Simulation summary

We ran HSE06@PBE on the (010) surface of Ga5P2As3 [Cm] (3.9 Å film) and found that its IP is 5.74 eV.
We ran rev-vdW-DF2 on a film with its surfaces parallel to the (110) planes of cesium hexachlorotungstate(IV) (thickness ≈ 7 Å) and found that its DOS near EF (about ±0.2 eV) is 1.508 states/eV per atom.
When the point defect In_Ga× in InGaAsSb [P3m1] (pure-element reservoirs, 36-atom supercell) is calculated with PBE (remark: doubtful: it includes the strain energy of another functional's geometry), the energy of formation is 0.44 eV.
When the (010) surface of nickel monosilicide [Pmmn] (9.9 Å thick film) is calculated with WC, the DOS near EF (about ±0.2 eV) is 0.373 states/eV per atom.